Calculated properties

formula; case; theory; remark; result
hydroxylated anatase TiO2(001) at a terminal OH coverage of 4.7 nm⁻²; "O atom (in HI2OTi; bonded to H and Ti, and to Ti of the surface; donating an H bond to O) of the adsorbed product of the step O-TiI3* + H2O → O-TiI2(OH)* + HI (earlier: TiI4 binds at O-H and loses I as HI), coverage 0.78 per nm²"; r²SCAN on r²SCAN+rVV10 geometries; "the real surface's full reconstruction is left out; the product may have lower forms"; "Bader charge of O (ground state) -1.27 e; Bader charge of O (with the core hole, counting its charge) -0.84 e; adsorbate's gain of Bader electrons with the core hole (which overstates the charge transfer) 0.28"
zinc blende GaN co-doped with 8.33% Sr and 8.33% Ge on the cation sites; stress-free, one quasi-random Ga40Sr4Ge4N48 cell; r²SCAN+rVV10; -; "mean Bader charge of Ga 1.64 e; mean Bader charge of Ge 2.02 e; mean Bader charge of Sr 1.44 e; mean Bader charge of N -1.65 e"